First-principles data

Compound  Symmetry  Case  Functional  Remark  Result
amorphous indium gallium oxide with an atomic In:Ga ratio of 3:1  -  O atom (bonded to 3 In and 1 Ga; 2.88 Å from the defect) at interstitial H (charge -1; as a hydroxyl; nearest metals In at 2.4 Å, Ga at 2.6 Å, In at 2.6 Å, In at 2.7 Å and In at 2.8 Å)  HSE06 on r2SCAN geometries  such values missed their lab check; a learned potential made the glass; it may ionize in a larger cell; metals trap two of the electrons, and in HSE06 such forms are almost never as stable as charge +1  C_Q(¹⁷O) -2.76 MHz
rhombohedral perovskite lanthanum aluminate  -  substitutional niobium on the aluminum site, each chemical potential set to the energy per atom of the pure element  r2SCAN with HSE06 band edges  not checked against measurements  formation energy ΔE$_{f}$ with the Fermi level at the center of the bandgap 0.94 eV; stable charge state q at midgap E$_{F}$ 2 e
Ti$_{2}$AlC  P6$_{3}$/mmc, no. 194  MAX phase, (0001)[1$\bar{1}$00] shear, other stresses relaxed  PBEsol  -  true shear stress at a shear strain of 12.2% 9.14 GPa; true shear stress at a shear strain of 14% 6.94 GPa
β-Ga2O3  C2/m  Sn on Ga's site next to a vacancy of Ga, charge 0, spin 1, on the Ga site with 4 O at a mean 1.84 Å and the Ga site with 4 O at a mean 1.84 Å, about C2h symmetry, nucleus: Ga with 4 O at 1.82 to 1.86 Å, 4.28 Å from the atom with the most spin, mean of 2 alike  PBEsol on HSE06 geometries  -  nuclear quadrupole coupling constant (NQCC) of gallium-69 14.8 MHz; ∫(ρ↑ − ρ↓) dV over the atom's Voronoi cell -0.001 electrons
amorphous gallium zinc oxide with an atomic Ga:Zn ratio of 1:1  -  O atom (bonded to 1 Ga and 2 Zn; 3.03 Å from the defect) at an O vacancy holding one H (charge -1; as H on metal; the missing O was bonded to 2 Ga and 1 Zn; nearest metals Ga at 1.9 Å, Zn at 2.1 Å, Ga at 2.6 Å, Zn at 3.0 Å and Zn at 3.1 Å)  r²SCAN  not checked against measurements; a learned potential made the glass; metals trap two of the electrons; without the cell's charged background, about 0.2 eV higher per unit of positive charge; with the core hole its sign may differ  O 1s XPS binding energy shift (initial-state approximation) referenced to the mean of all O sites in the defect-free film -0.80 eV; initial-state ΔBE(O 1s) vs. the same atom without the defect -0.06 eV
Sc diffusion in bulk hcp Ru  -  -  r²SCAN  this method missed its lab check  migration energy of the Sc–vacancy pair on Ru sites 2.33 eV
V_O defect in amorphous In-Ga-Sn oxide, In/Ga/Sn = 4/1/1  -  average over sites, Fermi energy at the conduction band bottom, with respect to ½O$_{2}$  DD-PBE0  a learned potential made the glass; not checked against measurements  charged-state formation energy (q = +2) 2.91 eV
amorphous oxide with a metal composition of In:Ga:Zn = 4:1:1  -  In atom (bonded to 6 O; 3.36 Å from the defect) at an O vacancy holding two H (charge 0; as two H on metals; the missing O was bonded to 3 In and 1 Zn; nearest metals In at 2.2 Å, Zn at 2.2 Å, In at 2.3 Å, In at 2.5 Å and Ga at 3.2 Å)  r²SCAN  not checked against measurements; a learned potential made the glass; with the core hole its sign may differ  In 1s XPS binding energy shift (initial-state approximation) referenced to the mean of all In sites in the defect-free film -0.55 eV; initial-state ΔBE(In 1s) vs. the same atom without the defect 0.03 eV
hydroxylated bixbyite In$_{2}$O$_{3}$(111) with 3.4 bridging OH/nm²  -  reaction O-SnI3* + H2O → O-SnI2(OH)* + HI (co-reactant's ligand exchange; following O-H* + SnI4 → O-SnI3* + HI; the grafted Sn is bonded to one O and one OH of the surface), lateral cell area of 1.78 nm²  transition-state theory on r2SCAN+rVV10  this method missed its lab check on barriers; a higher saddle may lie on the way; a lower path may exist; the barrier may be largely the molecule's release from another site; the products lie above the transition state  log10 of the gas-surface reaction rate in s⁻¹ per free site at a reactant gas pressure of 1 Torr and 300 °C -1.1; log10 of the gas-surface reaction rate in s⁻¹ per free site at a reactant gas pressure of 1 Torr and 400 °C -0.5; log10 of the rate constant in s⁻¹ from the adsorbed state at 100 °C -6.3; log10 of the rate constant in s⁻¹ from the adsorbed state at 200 °C -2.2; log10 of the rate constant in s⁻¹ from the adsorbed state at 300 °C 0.6; log10 of the rate constant in s⁻¹ from the adsorbed state at 400 °C 2.5
silanol-terminated SiO$_{2}$(101) in the α-cristobalite structure, α$_{OH}$ = 4.9 OH/nm² (single silanols only)  -  reaction O-Fe(acac)2* + H2O → O-Fe(OH)(acac)* + Hacac (co-reactant's ligand exchange; following O-H* + Fe(acac)3 → O-Fe(acac)2* + Hacac; the grafted Fe is bonded to one O of the surface), lateral cell area of 1.63 nm²  transition-state theory on HSE06-D3(BJ)//r2SCAN+rVV10  r2SCAN+rVV10 missed its lab check on barriers; a higher saddle may lie on the way; a lower path may exist; the products lie above the transition state  log10 of the rate constant in s⁻¹ from the adsorbed state at 300 °C 4.9; log10 of the rate constant in s⁻¹ from the adsorbed state at 400 °C 6.0
Pt atom inserted into amorphous TaC  -  initially placed in the largest voids and relaxed, averaged over sites  r²SCAN  a learned potential made the glass  electrons lost by Pt at its resting site (Bader analysis) -0.57 e; atomic volume of Pt at its relaxed site from Bader analysis 18.5 Å³; local magnetic moment of Pt in the relaxed position 0 μB; equilibrium distance between Pt and the closest atom 2.14 angstrom
amorphous gallium zinc oxide with an atomic Ga:Zn ratio of 5:1  -  O atom (bonded to 3 Ga; 1.69 Å from the defect) at an O vacancy with one H 4.0 Å away (charge +1; as H on metal; the missing O was bonded to 3 Ga; the metals nearest to the vacant site are Ga at 1.7 Å, Ga at 2.1 Å, Ga at 2.4 Å, Ga at 3.0 Å and Ga at 3.4 Å)  HSE06 on r2SCAN geometries  such values missed their lab check; a learned potential made the glass; includes a lasting rearrangement of the glass  C_Q(¹⁷O) 6.92 MHz
scandium trialuminide (Al$_{3}$Sc)  Pm$\bar{3}$m, no. 221  defect pair of interstitial carbon and a scandium vacancy defect  r²SCAN  probably only metastable against splitting into two defects  relaxation volume in a 216-site supercell -1.3 Å³; minimum interatomic distance between the defect atom and Al 1.98 angstrom; C–vacancy-centre distance 1.93 angstrom; Bader net charge of the carbon atom forming the defect -3.19 e
cubic Y2O3  Ia-3  Ge on Y's site next to Zr on Y's site, charge +1, spin 1/2, on the Y site with 6 O at a mean 2.28 Å and the Y site with 6 O at a mean 2.28 Å, about C1 symmetry, nucleus: Y with 6 O at 2.22 to 2.37 Å, 3.81 Å from the atom with the most spin  r2SCAN on HSE06 geometries  this charge is never the stable one; the isotropic part lacks core polarization  ⁸⁹Y Fermi contact coupling a$_{iso}$ -8.06 MHz; ⁸⁹Y uniaxial hyperfine constant (A∥ − a$_{iso}$)/2 -0.67 MHz
fluorinated wurtzite ZnO(10-10), with 11.9 F per nm²  -  Cl atom (in ClH2Si; bonded to Si) of reacted SiH2Cl2 (split into ClFH2Si (with F from the slab, with no bond to the surface) and Cl (on Zn)), coverage 0.75 per nm²  r2SCAN ΔSCF on r2SCAN+rVV10 geometries  its lab check passed, but had no case like this; the surface is metastable, as it has a lower form; other products may be lower  BE(Cl 2p3/2) relative to E$_{vac}$ of the surface prior to adsorption (single-line experimental calibration) 206.23 eV
osmium (Os)  P6$_{3}$/mmc, no. 194  sheared along [1$\bar{1}$00] on (0001), cell otherwise free to relax  PBEsol  the same calculation in r2SCAN missed its lab check  τ$_{ideal}$ (true shear stress, first peak) 24.9 GPa